DFT results

Formula  Symmetry  System  Method  Result
cubic Laves phase TiCo2  -  gallium on the cobalt site (Ga_Co), 6.25% Ga doping  r²SCAN+SOC  mean density of states in a window of roughly ±0.4 eV centred on EF 1.306 states/eV per atom
monoclinic Ta9AsTe17  Cm, #8  -  rVV10  mean density of states in a window of roughly ±0.4 eV centred on EF 0.428 states/eV per atom
tetragonal intermetallic Ti2PdAl8  P4/mmm, #123  -  HSE  mean density of states in a window of roughly ±0.4 eV centred on EF 0.371 states/eV per atom
trigonal zirconium tin selenide (ZrSn2Se6)  P-31c, #163  -  optB88-vdW  mean density of states in a window of roughly ±0.4 eV centred on EF 0.367 states/eV per atom
monoclinic intermetallic V9Mo2  C2/m, #12  zirconium on the vanadium site (Zr_V) (site 3 of 5), 11.1% Zr doping  r²SCAN  mean density of states in a window of roughly ±0.4 eV centred on EF 1.274 states/eV per atom
D022 TaAl3  I4/mmm  In substituting for Al (site 2 of 2), 1 in 27  vdW-DF2  mean density of states in a window of roughly ±0.4 eV centred on EF 0.191 states/eV per atom
triclinic hafnium tin platinum selenide (HfSnPt2Se8)  P-1, #2  tantalum on the tin site (Ta_Sn), 1 out of 4  rVV10  mean density of states in a window of roughly ±0.4 eV centred on EF 0.236 states/eV per atom
IrAgPtNiAl4  Amm2  -  r²SCAN  mean density of states in a window of roughly ±0.4 eV centred on EF 0.318 states/eV per atom; mixing enthalpy with respect to I4mm IrPt2NiAl4 and I4mm IrAg2NiAl4 9.234 meV atom⁻¹
rhombohedral hafnium gallium carbide (Hf2GaC)  R-3m, #166  neutral missing carbon atom (v_C), 28-atom supercell  r²SCAN+SOC  mean density of states in a window of roughly ±0.4 eV centred on EF 0.342 states/eV per atom
niobium tungsten tin sulfide (NbWSnS6)  -  2D sheet  GGA-PBEsol  mean density of states in a window of roughly ±0.4 eV centred on EF 0.347 states/eV per atom
tetragonal intermetallic La5Ag2Zn  I4/mcm, #140  neutral missing silver atom (v_Ag), 32-atom supercell  GGA-PBEsol  mean density of states in a window of roughly ±0.4 eV centred on EF 1.207 states/eV per atom
Sb6TeSe3  Pm  -  GGA-PBEsol  mean density of states in a window of roughly ±0.4 eV centred on EF 0.448 states/eV per atom; mixing enthalpy with respect to R-3m Sb3Te2 and R-3m Sb3Se2 4.429 meV atom⁻¹